Simulation summary

Q: What does r2SCAN-D4//ωB97X-D3(BJ) give for the reactant complex of the gas-phase reaction HN(CH3)2 + SiF(OSiH3)3 → HF + Si(OSiH3)3(N(CH3)2) (singlet; second reactant: a molecular model of a fluoride; surface modeled: silica) (remark: not checked against measurements)?
A: The ΔH_298 with respect to the isolated reactants is -34.9 kJ mol⁻¹.

Task: estimate the DFT-r2SCAN result for substitutional Cl on the O site in the Ti3AlC(001)/m-HfO2(001)/Ti3AlC(001) metal–insulator–metal stack (8.8 Å from the electrode's outer plane at interface 1, in the monoclinic HfO2, at a site bonded to 3 Hf, 7.5×10¹³ per cm²) (remark: one site in one model).
Answer: charge state at the electrode Fermi level 1 e, number of electrons the electrode gains from the defect, from Bader analysis 0.10, Q_Bader(Cl) -0.69 e and shortest bond distance from the Cl atom, to a neighboring Hf 2.41 Å

Q: What does DFT-r2SCAN give for an O atom (bonded to 3 In and 1 Zn; 3.63 Å from the defect) at an O vacancy holding one H (charge -1; as H on metal; the missing O was bonded to 2 In and 2 Ga; nearest metals In at 1.5 Å, Zn at 1.7 Å, In at 2.3 Å, Ga at 2.8 Å and Ga at 3.7 Å) in amorphous indium gallium zinc oxide with an atomic ratio of In:Ga:Zn = 4:2:3 (remark: not checked against measurements; a learned potential made the glass; metals trap two of the electrons, and in HSE06 such forms are almost never as stable as charge +1; without the cell's charged background, about 0.2 eV higher per unit of positive charge; with the core hole its sign may differ)?
A: The O 1s binding energy shift in the initial-state approximation, relative to the O mean in the pristine film is -0.09 eV and the initial-state contribution to the O 1s binding energy shift, referenced to the same atom with no defect present is -0.01 eV.

Q: What does harmonic transition-state theory on optB88-vdW//rev-vdW-DF2 give for the elementary step *H2O + *O → 2 *OH over W(110) (remark: the same calculation in rev-vdW-DF2 missed its lab check on barriers; a lower minimum lies just before the saddle)?
A: The log10 k_fwd (s⁻¹ per site, unit coverages) at 200 °C is 8.8, the log10 k_fwd (s⁻¹ per site, unit coverages) at 300 °C is 9.4 and the log10 k_fwd (s⁻¹ per site, unit coverages) at 400 °C is 9.7.

Q: What does ωB97M-V/SMD//B3LYP-D4 with no outer waters give for the aqueous species Al(OH)4⁻ (tetrahedral, singlet)?
A: The WBI_min(Al–OH) is 0.59 and the largest Al–O(hydroxo) Wiberg bond index is 0.60.

Q: What does LAK ΔSCF on r2SCAN geometries give for a Ga atom (neighbours O at 1.81, 1.84, 1.90 and 2.30 Å; H at 1.69 Å; nearest metal Zn at 2.93 Å; 1.69 Å from the defect) at interstitial H (charge -1; as H on metal; nearest metals Ga at 1.7 Å, Ga at 1.7 Å, Ga at 2.8 Å, Ga at 3.1 Å and Zn at 3.3 Å) in amorphous indium gallium zinc oxide with an atomic ratio of In:Ga:Zn = 2:1:1 (remark: not checked against measurements; a learned potential made the glass; usually not the lowest form at this charge; without the cell's charged background, about 0.2 eV higher per unit of positive charge)?
A: The core-electron binding energy shift ΔCEBE of Ga 2p from the Ga mean in the defect-free film is 0.06 eV.

Q: What does r2SCAN+rVV10//rev-vdW-DF2 give for the reaction CH2N* → HCN* + H* on Co(0001) (remark: not checked against measurements)?
A: The reaction energy with each species adsorbed separately is -0.38 eV.

Q: What does LAK on r2SCAN geometries give for an O atom (bonded to 1 In and 2 Ga; 3.95 Å from the defect) at an O vacancy (charge +2; the missing O was bonded to 2 In and 2 Zn; nearest metals Zn at 1.6 Å, Zn at 1.9 Å, In at 2.5 Å, In at 2.6 Å and Ga at 3.0 Å) in amorphous InGaZnO4 (cooled at 270 K/ps) (remark: such values missed their lab check; a learned potential made the glass; includes a lasting rearrangement of the glass)?
A: The electric quadrupole coupling constant C_Q of the O-17 nucleus is 3.71 MHz.

Task: estimate the PBE0-D3(BJ)//ωB97X-D3(BJ) result for the dissociation of VOCl2 into VOCl and Cl in the gas phase (remark: not checked against measurements).
Answer: dissociation energy at 0 K 4.01 eV

Task: estimate the HSE06+rVV10 on r2SCAN+rVV10 geometries result for one Ag atom on free-standing pristine monolayer MoS2 in the 1H phase, under 6% biaxial tension (remark: not checked against measurements).
Answer: penetration barrier through the sheet from the landing site 2.32 eV

Q: What does RPBE give for S replacing Ni in CaF2-type NiSi2 (remark: not checked against measurements)?
A: The isotropic elastic dipole (positive for lattice expansion) is 11.1 eV.

Q: What does B2GP-PLYP-D3(BJ)//ωB97X-D3(BJ) give for the gas-phase ion-pair formation e⁻ + GeMe3 → GeMe2⁺ + CH3⁻ + e⁻ (remark: not checked against measurements)?
A: The thermodynamic threshold (T = 0 K) is 9.90 eV.